Compound & Space group & System & Functional & Remark & Result \\
\hline
α-Al2O3 & R-3c & interstitial Ta, net spin 0 μB at charge +3 and 1 μB at charge +2, in a metastable form at charge +2 & r2SCAN & one charge is never the lowest (negative U); it has rearranged away from the named sites; such barriers missed their lab check, and real ones can be far lower & Marcus capture barrier (electron capture at charge +3) 0.38 eV \\
hydroxylated monoclinic HfO2(-111), with 2.3 terminal OH and 2.3 bridging OH per nm² & - & reaction O-Hf(NMe2)3* + O3 → O-Hf(NMe2)2(NMeCH2-OOOH)* (oxidant's insertion; following O-H* + Hf(NMe2)4 → O-Hf(NMe2)3* + HNMe2; the grafted Hf is bonded to two O of the surface), 1.31 nm² cell & ωB97M-V//r²SCAN+rVV10 & not checked against measurements & reaction energy (from the separated reactants to the product, at the best site found) -3.08 eV \\